With ωB97M-V/SMD//B3LYP-D4, we obtain for the aqueous cleavage of the Hf-O bond of HfF3-OSi(OH)3 (a cluster model of a silicate of Hf) by OH⁻ (3 further explicit waters, etchant at 1 mol/L, hydrolysis) (remark: this method missed its lab check; includes the metal's uptake of water; the metal may hold too few waters; forms with a further bridge, which can be much lower, were left out) a Gibbs energy of the reactant complex relative to the separated reactants (25 °C) of -142.3 kJ/mol and a Gibbs energy of the product complex relative to the separated reactants (25 °C) of -126.5 kJ/mol. Calculations on an O atom (bonded to 1 Ga and 2 Zn at 1.87 to 1.95 Å) in amorphous InGaZnO4 generated with a cooling rate of 3 K/ps (defect-free quenched configuration #8) with LAK on r²SCAN geometries (remark: such values missed their lab check; a learned potential made the glass) yield a quadrupole coupling C_Q of ¹⁷O of -3.57 MHz.